Simulation summary

hexagonal ordered W0.5Mo0.5N in P-6m2 by DFT-LDA -> E_f -0.96 eV atom⁻¹
orthorhombic NaLi2O3 in Amm2 by GGA-PBEsol -> density 2.335 g/cc, mean nearest-neighbour (NN) spacing 1.811 angstrom, a 4.113 angstrom, length of lattice vector b 10.40 angstrom, lattice parameter c 5.643 angstrom, mean distance between the O site and its first-shell neighbors 1.520 angstrom